Simulation summary

AlAgZr in P6₃/mmc by PET-MAD-S 1.6 (machine-learned potential) -> average volume per atom 18.6 Å3/atom